Computed values

r2SCAN+rVV10 shifted to the HSE06 gap run on tetragonal Hf3Ba4S10 (I4/mmm, No. 139) finished: calculated absorption threshold measured from the band-gap energy = 0.62 eV, E_onset (direct absorption, α = 10/μm) = 2.62 eV, optical absorption coefficient for vertical transitions at a wavelength of 589 nm = 1.0 per μm, ideal solar cell efficiency η (thickness L = 0.5 μm, direct absorption) = 15.9 %
DFT-r2SCAN run on orthorhombic Pt4Mg9Sc11 (Cmmm, No. 65) finished: Sc 3d electron count per atom (filled states) = 2.0, DOS-weighted average of E − EF over occupied Sc 3d states = -1.44 eV, Pt 5d electron count per atom (filled states) = 9.1, DOS-weighted average of E − EF over occupied Pt 5d states = -3.81 eV